gas-phase dissociative ionization e⁻ + NbF4(NEtMe) → NbF4⁺ + NEtMe + 2 e⁻; PBE0-D3(BJ)//ωB97X-D3(BJ) (remark: not checked against measurements); 0 K thermochemical limit for the reaction 11.16 eV
the gas-phase dissociative ionization e⁻ + SnMe3(NSi2H6) → SnMe3 + NSi2H6⁺ (rearranged) + 2 e⁻; CCSD(T)//ωB97X-D3(BJ) (remark: not checked against measurements); 0 K thermochemical limit for the reaction 9.66 eV
ion-pair process e⁻ + Cr(CO)5(OH2) → [Cr(CO)4(OH2)]⁻ + [CO]⁺ + e⁻ (gas phase); ωB97M-V//ωB97X-D3(BJ) (remark: not checked against measurements); 0 K thermochemical limit for the reaction 14.51 eV
the gas-phase dissociative electron attachment e⁻ + WO2(OtBu)2 → WO2(OtBu)⁻ + OtBu; B2GP-PLYP-D3(BJ)//ωB97X-D3(BJ) (remark: not checked against measurements); 0 K thermochemical limit for the reaction 3.07 eV
gas-phase dissociative electron attachment e⁻ + SbMe2(tBu) → SbMe(tBu) + CH3⁻; CCSD(T)//ωB97X-D3(BJ) (remark: not checked against measurements); 0 K thermochemical limit for the reaction 2.46 eV
gas-phase dissociative electron attachment e⁻ + ZrH(NHMe)3 → Zr(NHMe)3 + H⁻; CCSD(T)//ωB97X-D3(BJ) (remark: not checked against measurements); 0 K thermochemical limit for the reaction 2.46 eV
the gas-phase dissociative ionization e⁻ + RhCp(NCMe) → RhCp + MeCN⁺ + 2 e⁻, NCMe: acetonitrile; ωB97M-V//ωB97X-D3(BJ) (remark: not checked against measurements); 0 K thermochemical limit for the reaction 13.18 eV
the gas-phase ion-pair formation e⁻ + AlCl(NMe2)2 → AlCl(NMe2)⁻ + NMe2⁺ (rearranged) + e⁻; r²SCAN-D4//ωB97X-D3(BJ) (remark: not checked against measurements); 0 K thermochemical limit for the reaction 8.00 eV
gas-phase ion-pair formation e⁻ + MnCp(CO)(NH3) → Mn(CO)(NH3)⁺ + Cp⁻ + e⁻; B2GP-PLYP-D3(BJ)//ωB97X-D3(BJ) (remark: not checked against measurements; a ground state's spin is unsure; spin-contaminated); 0 K thermochemical limit for the reaction 6.79 eV
gas-phase dissociative ionization e⁻ + YH(OEt)2 → YH(OEt)⁺ + OEt + 2 e⁻; CCSD(T)//ωB97X-D3(BJ) (remark: not checked against measurements; a structure keeps a stray imaginary mode); 0 K thermochemical limit for the reaction 10.73 eV
gas-phase dissociative ionization e⁻ + HfH(NMe2)3 → HfH(NMe2)2 + NMe2⁺ (rearranged) + 2 e⁻; ωB97M-V//ωB97X-D3(BJ) (remark: not checked against measurements); 0 K thermochemical limit for the reaction 10.08 eV
gas-phase ion-pair formation e⁻ + Nb(O)HEt2 → Nb(O)Et2⁺ + H⁻ + e⁻; ωB97M-V//ωB97X-D3(BJ) (remark: not checked against measurements); 0 K thermochemical limit for the reaction 8.68 eV
the gas-phase dissociative ionization e⁻ + MnCp(CO)2(PF3) → Mn(CO)2(PF3)⁺ + Cp + 2 e⁻; ωB97M-V//ωB97X-D3(BJ) (remark: not checked against measurements; the double hybrid and the other functionals disagree); 0 K thermochemical limit for the reaction 11.09 eV
gas-phase dissociative ionization e⁻ + GeMe3(NMe2) → GeMe3 + NMe2⁺ (rearranged) + 2 e⁻; PBE0-D3(BJ)//ωB97X-D3(BJ) (remark: not checked against measurements); 0 K thermochemical limit for the reaction 8.97 eV
gas-phase ion-pair formation e⁻ + BMe2(CH2Ph) → BMe2⁺ + CH2Ph⁻ + e⁻; B2GP-PLYP-D3(BJ)//ωB97X-D3(BJ) (remark: not checked against measurements); 0 K thermochemical limit for the reaction 8.99 eV
gas-phase ion-pair formation e⁻ + MgCp(iPr) → MgCp⁻ + iPr⁺ + e⁻; CCSD(T)//ωB97X-D3(BJ) (remark: not checked against measurements); 0 K thermochemical limit for the reaction 8.74 eV
gas-phase dissociative electron attachment e⁻ + GaCl2(OiPr) → GaCl2 + OiPr⁻; CCSD(T)//ωB97X-D3(BJ) (remark: not checked against measurements); 0 K thermochemical limit for the reaction 2.11 eV
gas-phase dissociative electron attachment e⁻ + Ti(SiMe3)(OMe)3 → Ti(SiMe3)(OMe)2 + OCH3⁻; ωB97M-V//ωB97X-D3(BJ) (remark: not checked against measurements); 0 K thermochemical limit for the reaction 2.87 eV
dissociative (e,2e) reaction of gas-phase TaF4(NiPr2) leading to neutral TaF4 and structurally rearranged NiPr2⁺; ωB97M-V//ωB97X-D3(BJ) (remark: not checked against measurements); 0 K thermochemical limit for the reaction 8.37 eV
EI channel yielding rearranged [N(Si(CH3)3)2]⁺ and neutral ZrCl3 from gas-phase ZrCl3(N(Si(CH3)3)2), with 2 electrons outgoing, hmds: bis(trimethylsilyl)amido; r²SCAN-D4//ωB97X-D3(BJ) (remark: not checked against measurements); 0 K thermochemical limit for the reaction 10.21 eV
gas-phase dissociative electron attachment e⁻ + Sc(NMe2)2(OH) → Sc(NMe2)2⁻ + OH; r²SCAN-D4//ωB97X-D3(BJ) (remark: not checked against measurements); 0 K thermochemical limit for the reaction 4.97 eV
gas-phase MgCl⁺ production via e⁻ + MgCl(NiPr2) → MgCl⁺ + NiPr2 + 2e⁻; B2GP-PLYP-D3(BJ)//ωB97X-D3(BJ) (remark: not checked against measurements); 0 K thermochemical limit for the reaction 10.84 eV
gas-phase dissociative ionization e⁻ + Ti(NCO)(NMe2)3 → Ti(NMe2)3 + NCO⁺ + 2 e⁻; r²SCAN-D4//ωB97X-D3(BJ) (remark: not checked against measurements); 0 K thermochemical limit for the reaction 16.75 eV
gas-phase dissociative ionization e⁻ + YCl3(NHMe2) → YCl2(NHMe2)⁺ + Cl + 2 e⁻; CCSD(T)//ωB97X-D3(BJ) (remark: not checked against measurements); 0 K thermochemical limit for the reaction 11.18 eV